Within DFT-PBEsol, neutral antisite titanium on the aluminum sublattice (Ti_Al) (next to 2 Al, 6 Ga and 4 Ti) in AlGaTi [I4₁md, #109] (24-atom supercell, elemental reference states) is found to have a formation energy of 0.29 eV.
Within revPBE, the (010) surface of FeB-type YNi [Pnma] (8.1 Å film) is found to have a calculated VBM–CBM gap of 0.00 eV.
The (0001) surface of Ga₂Se₃ [P6₁22, #178] (t_film = 16.0 Å) was studied in HSE06@PBE, where its VBM depth below vacuum equals 6.35 eV.
Within DFT-PBEsol, the (10-10) surface of Ga₃InAl₂Sb₆ [P31m, #157] (t_film = 13.1 Å) is found to have a VBM depth below vacuum of 4.75 eV.
Within PBE+D3, Bi₄S₃Se₃ [C2/m, #12] is found to have a me* of 0.15 m₀.
The (11-20) surface of MgGaInO₄ [R3m, #160] (t_film = 8.4 Å) was studied in DFT-r2SCAN, where its VBM depth below vacuum equals 6.18 eV.
Within DFT-r2SCAN, Zr₂Hf₂C₃N [R-3m, #166] is found to have a lattice parameter a of 3.287 Å and a c of 32.20 Å.
InBi₂SbTe₆ [Pm, #6] was studied in PET-OMat-S+D3(BJ) (machine-learned potential), where its formation energy from the elements equals -0.21 eV per atom.
A two-dimensional crystal of GaInSSe [Cm, #8] (1L nanosheet) was studied in HSE06@PBE, where its calculated lowest direct band-gap energy E_dir equals 2.663 eV.
Within DFT-PBE, the (1 0 0) surface of SnGe₄Si [Imm2, #44] (slab thickness 8.2 Å, H-passivated) is found to have an electron affinity χ of 3.69 eV.
Fe₂BiTiO₆ [R3, #146] was studied in DFT-PBEsol (remark: not the ground state), where its ρ_calc equals 6.691 g/cc, its average nearest-neighbor distance equals 1.987 Å, its lattice parameter a equals 5.304 Å, its c equals 14.20 Å and its mean bond length at the Fe site for 6-fold coordination equals 2.095 Å.
Within PBE+D3(BJ), a bismuth substitutional on tellurium (Bi_Te) in Mo₂S₃Te [P3m1, #156] (1 of 4 replaced) is found to have a lattice parameter a of 3.216 Å, a c of 12.54 Å, an average distance from the dopant site to its 3 nearest neighbors of 2.902 Å and a relative change in volume per atom of -0.024 %.